Calculated properties

Compound	Symmetry	System	Functional	Remark	Surface energy [J m⁻²]
CdInSbSe	R3m, No. 160	(112̄0)-oriented surface, 13.4 Å film	LAK	doubtful: it includes the strain energy of another functional's geometry	0.36
TaNb₂W₂Si₁₀ (tantalum niobium tungsten silicide)	Fmmm, No. 69	(0 0 1)-oriented surface, 11.4 Å film	r2SCAN	-	2.45
Hf₂Pt₂InSb (hafnium platinum indium antimonide)	I4̄2d, No. 122	(1 1 0)-oriented surface, 4.5 Å film	HSEsol	doubtful: it includes the strain energy of another functional's geometry	1.88
Ni-Sn compound NiSn₄	P4/nbm, No. 125	(1 0 0)-oriented surface, 9.4 Å film	MACE-MPA-0 (machine-learned potential)	-	0.55
Mo-Pt-Ni compound MoPtNi₂	I4̄m2, No. 119	(1 0 0)-oriented surface, 7.3 Å film	BEEF-vdW	doubtful: it includes the strain energy of another functional's geometry	2.47
CaPt2AlGe	P4/nmm	(100) surface, 4.1 Å film	MACE-MPA-0 (machine-learned potential)	-	0.93
MnCu₂Al Heusler alloy	Fm3̄m, No. 225	(1 1 0)-oriented surface, 8.3 Å film	HSE06	doubtful: it includes the strain energy of another functional's geometry	1.34
Ta₂Ni₃Ge (tantalum nickel germanide)	P6₃/mmc, No. 194	(101̄0)-oriented surface, 4.2 Å film	r2SCAN	-	2.73
RuFeSi (ruthenium iron silicide)	Cmcm, No. 63	(1 0 0)-oriented surface, 3.8 Å film	HSE06	doubtful: it includes the strain energy of another functional's geometry	2.25
CaRuCoSi₂ (calcium ruthenium cobalt silicide)	I4̄m2, No. 119	(1 0 0)-oriented surface, 6.0 Å film	r2SCAN	-	2.03
RhPtGe (rhodium platinum germanide)	F4̄3m, No. 216	(1 1 0)-oriented surface, 10.1 Å film	HSE06	doubtful: it includes the strain energy of another functional's geometry	1.67
Y-Fe-Al-Sn compound Y₃FeAl₃Sn₂	P6̄2m, No. 189	(101̄0)-oriented surface, 18.6 Å film	HSE06	doubtful: it includes the strain energy of another functional's geometry	1.17